{"compound": "orthorhombic-I ZrO2", "space_group": "Pbca", "system": "electrons", "method": "HSE06 with spin–orbit coupling", "Seebeck coefficient (1e+18 cm⁻³ doping, 600 K) [uV/K]": -727, "Seebeck coefficient (1e+19 cm⁻³ doping, 600 K) [uV/K]": -529, "Seebeck coefficient (1e+20 cm⁻³ doping, 600 K) [uV/K]": -332, "Seebeck coefficient (1e+21 cm⁻³ doping, 600 K) [uV/K]": -146}